Computed values

## Rh in place of one Ni atom 4.3 Å below the Al-terminated NiAl(100) surface
r2SCAN+rVV10 on rescaled rev-vdW-DF2 geometries results
remark: the same calculation in rev-vdW-DF2 missed its lab check on pure metals; the clean slab may be magnetic
substitution energy (Rh taken from solid Rh, Ni returned to ferromagnetic solid Ni): -0.73 eV

## Ru(10-11) with one Ru atom 4.4 Å below the surface replaced by In
r2SCAN+rVV10 on rescaled rev-vdW-DF2 geometries results
remark: the same calculation in rev-vdW-DF2 missed its lab check on pure metals
substitution energy (In taken from gaseous InH3 minus 3/2 H2, Ru returned to solid Ru): -1.11 eV

## Mg substituted for one Si atom 0.6 Å below the Si-terminated hexagonal MoSi₂(10-11) surface
RPBE on rescaled rev-vdW-DF2 geometries results
remark: the same calculation in rev-vdW-DF2 missed its lab check on pure metals
substitution energy (Mg taken from solid Mg, Si returned to solid Si): 0.07 eV
segregation energy (from the like site 4.5 Å deep, negative if this site is favored): -1.30 eV

## Si-terminated MnP-type RhSi(011) with Sc substituted for one Rh atom 3.3 Å below the surface, lattice parameters b < a < c
RPBE on rescaled rev-vdW-DF2 geometries results
remark: the same calculation in rev-vdW-DF2 missed its lab check on pure metals
substitution energy (Sc taken from solid Sc, Rh returned to solid Rh): 0.97 eV

## substitutional Ta on a top-layer N site of the TiN(100) surface, relaxed Ta position: off-site
rev-vdW-DF2 results
remark: this method missed its lab check on pure metals
substitution energy (Ta taken from solid Ta, N returned to gaseous NH3 minus 3/2 H2): 5.77 eV
segregation energy (from the like site 4.3 Å deep, negative if this site is favored): -5.65 eV

## one S atom replacing an Si atom in the topmost plane of the C54-TiSi₂(131) surface terminated by both Si and Ti, a < b < c setting
RPBE on rescaled rev-vdW-DF2 geometries results
remark: the same calculation in rev-vdW-DF2 missed its lab check on pure metals
substitution energy (S taken from gaseous H2S minus H2, Si returned to solid Si): -1.03 eV
segregation energy (from the like site 4.6 Å deep, negative if this site is favored): -1.33 eV

## Rh_Al in Al₃Ta(110) (Al termination, depth 4.0 Å)
BEEF-vdW on rescaled rev-vdW-DF2 geometries results
remark: the same calculation in rev-vdW-DF2 missed its lab check on pure metals
substitution energy (Rh taken from solid Rh, Al returned to solid Al): 0.73 eV

## Nb substituted at the Mo position in non-crystalline Mo₂C, unweighted average over sites
PBEsol on r2SCAN geometries results
remark: not checked against measurements; a learned potential made the glass
substitution energy (against bulk Nb and bulk Mo): -0.39 eV

## Pt substituted at the W position in non-crystalline W₆₄B₂₀N₁₆, unweighted average over sites
PBEsol on r2SCAN geometries results
remark: not checked against measurements; a learned potential made the glass
substitution energy (against bulk Pt and bulk W): 0.24 eV

## one Ga dopant at a first-layer Ti lattice site of the Ti(0001) slab
r2SCAN+rVV10 on rescaled rev-vdW-DF2 geometries results
remark: the same calculation in rev-vdW-DF2 missed its lab check on pure metals; magnetic, but relaxed without spin; not fully relaxed
substitution energy (Ga taken from gaseous GaH3 minus 3/2 H2, Ti returned to solid Ti): -3.38 eV
segregation energy (from the like site 4.5 Å deep, negative if this site is favored): -0.51 eV

## Be substituted at the Ta position in non-crystalline Ta₅₀N₃₂O₁₈, unweighted average over sites
RPBE on r2SCAN geometries results
remark: not checked against measurements; a learned potential made the glass
substitution energy (against bulk Be and bulk Ta): 0.21 eV

## Zr substituted at the Ta position in non-crystalline TaC, unweighted average over sites
RPBE on r2SCAN geometries results
remark: not checked against measurements; a learned potential made the glass
substitution energy (against bulk Zr and bulk Ta): -0.61 eV

## Zr incorporated at one Si lattice site in the surface plane of NiSi(111) with mixed Ni–Si termination, lattice parameters b < a < c
RPBE on rescaled rev-vdW-DF2 geometries results
remark: the same calculation in rev-vdW-DF2 missed its lab check on pure metals
substitution energy (Zr taken from solid Zr, Si returned to solid Si): -0.21 eV
segregation energy (from the like site 4.9 Å deep, negative if this site is favored): -0.79 eV

## Si substituted at the Ta position in non-crystalline TaB₂, unweighted average over sites
PBEsol on r2SCAN geometries results
remark: not checked against measurements; a learned potential made the glass
substitution energy (against bulk Si and bulk Ta): 2.91 eV

## Sb substituted at the Ni position in non-crystalline Ni₅₀Ta₅₀, unweighted average over sites
PBEsol on r2SCAN geometries results
remark: not checked against measurements; a learned potential made the glass; only 2 sites gave a value
substitution energy (against bulk Sb and bulk Ni): 0.95 eV

## Cu(110) with one Cu atom 3.7 Å below the surface replaced by Sc
BEEF-vdW on rescaled rev-vdW-DF2 geometries results
remark: the same calculation in rev-vdW-DF2 missed its lab check on pure metals
substitution energy (Sc taken from solid Sc, Cu returned to solid Cu): -0.18 eV

## one iridium atom replacing a host atom 4.0 Å beneath the (111) face of ferromagnetic nickel
RPBE on rescaled rev-vdW-DF2 geometries results
remark: the same calculation in rev-vdW-DF2 missed its lab check on pure metals
substitution energy (Ir taken from solid Ir, Ni returned to ferromagnetic solid Ni): 0.05 eV

## Ti₅Si₃(0001) slab with one Rh atom substituted at the Ti site 3.8 Å below its Si/Ti-terminated surface
BEEF-vdW on rescaled rev-vdW-DF2 geometries results
remark: the same calculation in rev-vdW-DF2 missed its lab check on pure metals
substitution energy (Rh taken from solid Rh, Ti returned to solid Ti): -0.20 eV

## Au on Ti's site in amorphous Ti35Al15N50, mean over sites
PBEsol on r2SCAN geometries results
remark: not checked against measurements; a learned potential made the glass
substitution energy (against bulk Au and bulk Ti): 4.10 eV

## Si in place of one Ti atom 0.8 Å below the Si/Ti-terminated TiSi(210) surface, axes b < c < a
r2SCAN+rVV10 on rescaled rev-vdW-DF2 geometries results
remark: the same calculation in rev-vdW-DF2 missed its lab check on pure metals
substitution energy (Si taken from solid Si, Ti returned to solid Ti): 3.14 eV
segregation energy (from the like site 5.1 Å deep, negative if this site is favored): -1.17 eV

## Pd replacing one Si atom at a depth of 0.6 Å in Ni-terminated δ-Ni₂Si(100), lattice parameters b < a < c
BEEF-vdW on rescaled rev-vdW-DF2 geometries results
remark: the same calculation in rev-vdW-DF2 missed its lab check on pure metals; the clean slab may be magnetic
substitution energy (Pd taken from solid Pd, Si returned to solid Si): 2.05 eV

## Zr_Pt defect 1.0 Å beneath the Si-terminated (011) surface of PtSi, lattice parameters b < a < c
r2SCAN+rVV10 on rescaled rev-vdW-DF2 geometries results
remark: the same calculation in rev-vdW-DF2 missed its lab check on pure metals
substitution energy (Zr taken from solid Zr, Pt returned to solid Pt): 0.39 eV
segregation energy (from the like site 4.0 Å deep, negative if this site is favored): -0.29 eV

## Y substituted at the Ti position in non-crystalline TiB₂, unweighted average over sites
PBEsol on r2SCAN geometries results
remark: not checked against measurements; a learned potential made the glass
substitution energy (against bulk Y and bulk Ti): 1.70 eV

## Hf substituted at the W position in non-crystalline WSi₂, unweighted average over sites
PBEsol on r2SCAN geometries results
remark: not checked against measurements; a learned potential made the glass
substitution energy (against bulk Hf and bulk W): -0.44 eV

## Pd substituted at the Ta position in non-crystalline Ta₄₀W₃₅Si₂₅, unweighted average over sites
PBEsol on r2SCAN geometries results
remark: not checked against measurements; a learned potential made the glass; only 2 sites gave a value
substitution energy (against bulk Pd and bulk Ta): 0.12 eV

## Sc_Ta defect at a depth of 3.3 Å in N-terminated ε-TaN(10-11)
r2SCAN+rVV10 on rescaled rev-vdW-DF2 geometries results
remark: the same calculation in rev-vdW-DF2 missed its lab check on pure metals
substitution energy (Sc taken from solid Sc, Ta returned to solid Ta): -0.40 eV

## Sb on Ni's site in amorphous Ni60Nb40, mean over sites
RPBE on r2SCAN geometries results
remark: not checked against measurements; a learned potential made the glass; only 2 sites gave a value
substitution energy (against bulk Sb and bulk Ni): 0.69 eV

## substitutional Pd atom in the topmost atomic layer of the stepped Ir(211) surface
r2SCAN+rVV10 on rescaled rev-vdW-DF2 geometries results
remark: the same calculation in rev-vdW-DF2 missed its lab check on pure metals
substitution energy (Pd taken from solid Pd, Ir returned to solid Ir): -0.62 eV
segregation energy (from the like site 4.6 Å deep, negative if this site is favored): -1.08 eV

## Re substituted at the Ti position in non-crystalline Ru₅₀Ti₅₀, unweighted average over sites
r2SCAN results
remark: not checked against measurements; a learned potential made the glass; only 1 site gave a value
substitution energy (against bulk Re and bulk Ti): 1.12 eV